Formula	Symmetry	Theory	Result
Hf$_2$LaKO$_6$	P4/mmm	MACE-MPA-0 (machine-learned potential)	C44 76.81 GPa; ν$_{VRH}$ 0.279; longitudinal wave speed c$_L$ in a polycrystal 6.248 km/s; transverse wave speed c$_T$ in a polycrystalline solid 3.461 km/s; Debye temperature Θ$_D$ from the average sound velocity 476.0 K
GeZnTe$_2$	R-3m	SevenNet-0 (machine-learned potential)	C44 19.74 GPa
BiFe2AlO6	R3	MACE-MPA-0 (machine-learned potential)	C44 54.91 GPa; ν$_{VRH}$ 0.328; longitudinal wave speed c$_L$ in a polycrystal 6.069 km/s; transverse wave speed c$_T$ in a polycrystalline solid 3.072 km/s; Debye temperature Θ$_D$ from the average sound velocity 454.3 K
Hg2Zn2SeTe3	R3m	Stillinger-Weber (force field)	C44 15.65 GPa; ν$_{VRH}$ 0.337; longitudinal wave speed c$_L$ in a polycrystal 3.231 km/s; transverse wave speed c$_T$ in a polycrystalline solid 1.601 km/s; Debye temperature Θ$_D$ from the average sound velocity 173.0 K
Ce$_2$SbBi	R-3m	PET-OMat-S (machine-learned potential)	C44 34.31 GPa; ν$_{VRH}$ 0.326; longitudinal wave speed c$_L$ in a polycrystal 3.447 km/s; transverse wave speed c$_T$ in a polycrystalline solid 1.751 km/s; Debye temperature Θ$_D$ from the average sound velocity 178.5 K
NiTaSi	F-43m	GGA-PBEsol	C44 80.56 GPa; ν$_{VRH}$ 0.328; longitudinal wave speed c$_L$ in a polycrystal 5.529 km/s; transverse wave speed c$_T$ in a polycrystalline solid 2.799 km/s; Debye temperature Θ$_D$ from the average sound velocity 381.2 K
CdKCsSe$_2$	P-4m2	MACE-MPA-0 (machine-learned potential)	C44 6.13 GPa; ν$_{VRH}$ 0.315; longitudinal wave speed c$_L$ in a polycrystal 2.900 km/s; transverse wave speed c$_T$ in a polycrystalline solid 1.508 km/s; Debye temperature Θ$_D$ from the average sound velocity 149.7 K
CuCoTi$_2$	P4/mmm	PET-OMat-S (machine-learned potential)	C44 64.70 GPa; ν$_{VRH}$ 0.376; longitudinal wave speed c$_L$ in a polycrystal 5.507 km/s; transverse wave speed c$_T$ in a polycrystalline solid 2.455 km/s; Debye temperature Θ$_D$ from the average sound velocity 344.2 K